DFT results

According to DFT-r2SCAN, MoPt2-type VNi2 (at a temperature of 600 K) (remark: metallic, and in good metals electrons carry most of the heat; by r2SCAN, their part is 51 W/(m K) at 300 K; the lattice part leaves out scattering by electrons, so may be too high) has a lattice heat conductivity of 14 W/(m K), a monoisotopic lattice thermal conductivity of 15 W/(m K), a κL at 100 nm grain size of 12 W/(m K), a thermal diffusivity α (lattice only) of 3.9 mm²/s, an isochoric volumetric heat capacity of 3.65 MJ/(m³ K) and a heat-capacity-weighted anharmonic phonon linewidth as a percentage of frequency of 1.1.
At the r2SCAN+U level, calcite-type ferric borate (at a temperature of 600 K) shows a lattice heat conductivity of 8.0 W/(m K), a monoisotopic lattice thermal conductivity of 8.2 W/(m K), a κL at 100 nm grain size of 6.4 W/(m K), a thermal diffusivity α (lattice only) of 2.1 mm²/s, an isochoric volumetric heat capacity of 3.89 MJ/(m³ K) and a heat-capacity-weighted anharmonic phonon linewidth as a percentage of frequency of 2.3.
According to DFT-r2SCAN, Sr7H12Cl2 (P-6, No. 174) (at a temperature of 300 K) has a κph ∥ a of 4.5 W/(m K), a b-axis lattice thermal conductivity of 4.5 W/(m K) and a κ_lat (c axis) of 7.3 W/(m K).
At the DFT-r2SCAN level, 4H-zinc(II) sulfide (P6_3mc, No. 186) (at a temperature of 600 K) shows a κph ∥ a of 13 W/(m K), a b-axis lattice thermal conductivity of 13 W/(m K) and a κ_lat (c axis) of 13 W/(m K).